DFT results

Crystal  System  Method  Remark  Result
one substitutional tungsten atom on the titanium sublattice 2.8 Å beneath the Si/Ti-terminated (131) facet of TiSi₂ in the C54 structure  axes chosen so that a < b < c  r²SCAN+rVV10 on rescaled rev-vdW-DF2 geometries  the same calculation in rev-vdW-DF2 missed its lab check on pure metals  substitution energy (W taken from solid W, Ti returned to solid Ti) 0.68 eV; segregation energy (from the like site 4.6 Å deep, negative if this site is favored) 0.07 eV
Al in place of one Ti atom 2.2 Å below the Ti(0001) surface  -  rev-vdW-DF2  this method missed its lab check on pure metals; magnetic, but relaxed without spin  substitution energy (Al taken from solid Al, Ti returned to solid Ti) -0.83 eV; segregation energy (from the like site 4.5 Å deep, negative if this site is favored) 0.17 eV
substitutional B impurity at a lattice site 2.3 Å beneath the (111) surface of Pt  B displaced from the lattice site after relaxation  rev-vdW-DF2  this method missed its lab check on pure metals  substitution energy (B taken from gaseous BH3 minus 3/2 H2, Pt returned to solid Pt) -1.45 eV; segregation energy (from the like site 4.6 Å deep, negative if this site is favored) -0.56 eV
substitutional boron impurity on a host site 2.2 Å below the stepped (211) face of rhodium  B displaced from the lattice site after relaxation  RPBE on rescaled rev-vdW-DF2 geometries  the same calculation in rev-vdW-DF2 missed its lab check on pure metals  substitution energy (B taken from gaseous BH3 minus 3/2 H2, Rh returned to solid Rh) -0.61 eV; segregation energy (from the like site 4.5 Å deep, negative if this site is favored) -0.84 eV
one W atom filling a single Si vacancy in the uppermost plane of the Ni/Si-terminated NiSi (111) facet  axes chosen so that b < a < c  BEEF-vdW on rescaled rev-vdW-DF2 geometries  the same calculation in rev-vdW-DF2 missed its lab check on pure metals; a whole plane shifted sideways, so it may depend on the slab's size  substitution energy (W taken from solid W, Si returned to solid Si) 2.67 eV; segregation energy (from the like site 4.9 Å deep, negative if this site is favored) -0.17 eV
F_Al defect 2.2 Å beneath the Al/Rh-terminated (110) surface of RhAl  F displaced from the lattice site after relaxation  r²SCAN+rVV10 on rescaled rev-vdW-DF2 geometries  the same calculation in rev-vdW-DF2 missed its lab check on pure metals  substitution energy (F taken from gaseous HF minus ½ H2, Al returned to solid Al) 5.31 eV; segregation energy (from the like site 4.3 Å deep, negative if this site is favored) 0.01 eV
substitutional Sn atom in the top layer of W(100)  -  RPBE on rescaled rev-vdW-DF2 geometries  the same calculation in rev-vdW-DF2 missed its lab check on pure metals  substitution energy (Sn taken from solid α-Sn, W returned to solid W) -1.74 eV; segregation energy (from the like site 4.6 Å deep, negative if this site is favored) -4.01 eV
one In atom filling a single Si vacancy 0.6 Å beneath the Co/Si-terminated (100) facet of CoSi  In displaced from the lattice site after relaxation  RPBE on rescaled rev-vdW-DF2 geometries  the same calculation in rev-vdW-DF2 missed its lab check on pure metals; the clean slab may be magnetic  substitution energy (In taken from gaseous InH3 minus 3/2 H2, Si returned to solid Si) -0.52 eV
Si-terminated PtSi(011) with one Si atom in the surface plane replaced by B  axes chosen so that b < a < c  BEEF-vdW on rescaled rev-vdW-DF2 geometries  the same calculation in rev-vdW-DF2 missed its lab check on pure metals  substitution energy (B taken from gaseous BH3 minus 3/2 H2, Si returned to solid Si) 0.25 eV; segregation energy (from the like site 5.1 Å deep, negative if this site is favored) -0.24 eV
N substituting for one Nb atom at a depth of 0.7 Å in Si-terminated NbSi₂(101̄2)  N displaced from the lattice site after relaxation  RPBE on rescaled rev-vdW-DF2 geometries  the same calculation in rev-vdW-DF2 missed its lab check on pure metals; metastable, as a structure with a displaced host atom lies lower  substitution energy (N taken from gaseous NH3 minus 3/2 H2, Nb returned to solid Nb) 3.52 eV; segregation energy (from the like site 4.1 Å deep, negative if this site is favored) -1.90 eV
F in place of one Co atom 4.1 Å below the Al/Co-terminated CoAl(110) surface  F relaxes off the site  r²SCAN+rVV10 on rescaled rev-vdW-DF2 geometries  the same calculation in rev-vdW-DF2 missed its lab check on pure metals; the slab may have a lower magnetic state  substitution energy (F taken from gaseous HF minus ½ H2, Co returned to ferromagnetic solid Co) 2.61 eV
Cu in place of one Si atom in the top plane of the Si-terminated hexagonal MoSi2(10-11) surface  -  BEEF-vdW on rescaled rev-vdW-DF2 geometries  the same calculation in rev-vdW-DF2 missed its lab check on pure metals  substitution energy (Cu taken from solid Cu, Si returned to solid Si) 1.02 eV; segregation energy (from the like site 4.5 Å deep, negative if this site is favored) -0.16 eV
Ge in place of one Pd atom 4.5 Å below the Pd(111) surface  -  rev-vdW-DF2  this method missed its lab check on pure metals  substitution energy (Ge taken from solid Ge, Pd returned to solid Pd) -1.67 eV
C in place of one Ti atom 0.2 Å below the TiN(100) surface  C displaced from the lattice site after relaxation  rev-vdW-DF2  this method missed its lab check on pure metals; a host atom moved far off its site  substitution energy (C taken from gaseous CH4 minus 2 H2, Ti returned to solid Ti) 6.53 eV
substitutional nickel impurity on a host site 2.3 Å below the stepped (321) face of molybdenum  -  BEEF-vdW on rescaled rev-vdW-DF2 geometries  the same calculation in rev-vdW-DF2 missed its lab check on pure metals  substitution energy (Ni taken from ferromagnetic solid Ni, Mo returned to solid Mo) 0.93 eV; segregation energy (from the like site 4.0 Å deep, negative if this site is favored) 0.11 eV
Si_Al defect 4.2 Å beneath the Al/Ni-terminated (110) surface of NiAl  -  rev-vdW-DF2  this method missed its lab check on pure metals  substitution energy (Si taken from solid Si, Al returned to solid Al) 0.40 eV
Mo in place of one Ru atom 4.2 Å below the Ru/Si-terminated CsCl-type RuSi(110) surface  -  r²SCAN+rVV10 on rescaled rev-vdW-DF2 geometries  the same calculation in rev-vdW-DF2 missed its lab check on pure metals  substitution energy (Mo taken from solid Mo, Ru returned to solid Ru) 1.28 eV
Ge-substituted Al₃Sc(111) (one Al replaced in the terminating Al/Sc plane)  -  RPBE on rescaled rev-vdW-DF2 geometries  the same calculation in rev-vdW-DF2 missed its lab check on pure metals  substitution energy (Ge taken from solid Ge, Al returned to solid Al) -0.46 eV; segregation energy (from the like site 4.9 Å deep, negative if this site is favored) -0.54 eV
F-substituted IrAl(110) (one Al replaced in the terminating Al/Ir plane)  F displaced from the lattice site after relaxation  RPBE on rescaled rev-vdW-DF2 geometries  the same calculation in rev-vdW-DF2 missed its lab check on pure metals  substitution energy (F taken from gaseous HF minus ½ H2, Al returned to solid Al) 2.47 eV; segregation energy (from the like site 4.4 Å deep, negative if this site is favored) -3.62 eV
Si in place of one Ti atom 5.1 Å below the Si/Ti-terminated Ti5Si3(0001) surface  Si displaced from the lattice site after relaxation  rev-vdW-DF2  this method missed its lab check on pure metals  substitution energy (Si taken from solid Si, Ti returned to solid Ti) 2.17 eV
substitutional Zr on one Si site 1.5 Å below the Si-terminated CoSi₂(111) surface  -  RPBE on rescaled rev-vdW-DF2 geometries  the same calculation in rev-vdW-DF2 missed its lab check on pure metals; the thin clean slab is slightly more stable with its upper planes slid  substitution energy (Zr taken from solid Zr, Si returned to solid Si) 0.50 eV; segregation energy (from the like site 6.1 Å deep, negative if this site is favored) 0.00 eV
Sn substituting for one Ru atom at a depth of 1.3 Å in Al-terminated RuAl(100)  -  r²SCAN+rVV10 on rescaled rev-vdW-DF2 geometries  the same calculation in rev-vdW-DF2 missed its lab check on pure metals; metastable, as the impurity lies lower away from the site  substitution energy (Sn taken from solid α-Sn, Ru returned to solid Ru) 2.59 eV; segregation energy (from the like site 4.3 Å deep, negative if this site is favored) 1.48 eV
substitutional Br on one Al site 2.3 Å below the Al-terminated θ-CuAl₂(001) surface  Br displaced from the lattice site after relaxation  rev-vdW-DF2  this method missed its lab check on pure metals; metastable, as a structure with a displaced host atom lies over 1 eV lower  substitution energy (Br taken from gaseous HBr minus ½ H2, Al returned to solid Al) 2.10 eV; segregation energy (from the like site 4.7 Å deep, negative if this site is favored) 0.30 eV
S in place of one Si atom 0.4 Å below the Si-terminated TaSi2(10-12) surface  -  BEEF-vdW on rescaled rev-vdW-DF2 geometries  the same calculation in rev-vdW-DF2 missed its lab check on pure metals  substitution energy (S taken from gaseous H2S minus H2, Si returned to solid Si) -1.11 eV; segregation energy (from the like site 4.2 Å deep, negative if this site is favored) -2.02 eV